DFT results

compound  symmetry  case  method  remark  isotropic ²⁷Al hyperfine coupling a [MHz]  axial ²⁷Al hyperfine coupling b (A∥ = a + 2b) [MHz]
wurtzite AlN  P63mc  Li on Al's site next to Si on Al's site, charge 0, spin 1/2, about C1 symmetry, nucleus: Al with 4 N at 1.86 to 1.92 Å, 1.88 Å from the atom with the most spin  HSE06  the isotropic part lacks core polarization  -28.6  1.20
θ-alumina  -  N_{O}–V_{Al} complex, charge +1, spin 1/2, on the Al site with 4 O at a mean 1.77 Å and the O site with 3 Al at a mean 1.83 Å, about C1 symmetry, nucleus: Al with 6 O at 1.83 to 2.07 Å, 3.12 Å from the atom with the most spin  r2SCAN on HSE06 geometries  the isotropic part lacks core polarization  18.4  2.48